Simulation summary

When interstitial hydrogen close to the interface of SiO₂ with the (001) face of silicon (model 3) (8.3 Å into the Si from interface 1, bonded to 2 Si at charge +1, bonded to 1 Si at charge -1) is calculated with HISS (remark: one site in one model; a metastable level in HSE06; the same calculation in HSE06 missed its lab check), the defect level (+1/0) above E_V of silicon is 1.13 eV and the defect level (0/-1) above E_V of silicon is 0.95 eV.